Formula  Symmetry  Case  Functional  Remark  Result
Ca4In2O  I41/amd  Pb substituting for Ca (13-fold site), 1 in 16  LDA  -  density of states within about 0.4 eV of the Fermi level 0.393 states/eV per atom
rhombohedral Mn12Ge5  R32  neutral Mn antisite on the Ge site (10-fold site), 34-atom cell, Mn-rich growth conditions  PET-OMat-S (machine-learned potential)  -  formation energy 0.69 eV
monoclinic MnFe8Pt2Pd  Pm  neutral Mn antisite on the Fe site (site 2 of 5), 24-atom simulation cell  HSE06  not the ground state; doubtful: the cells may differ in a second way, such as a distortion that only some of them made, so their differences needn't come from the stated change  density of states within about 0.4 eV of the Fermi level 0.359 states/eV per atom; spin polarisation near the Fermi level -51.08 %; net spin moment of the cell 59.83 μB
rhombohedral YBr3  R-3  atomically thin sheet, 3 monolayers  r2SCAN+D3(BJ)  -  computed band gap 4.43 eV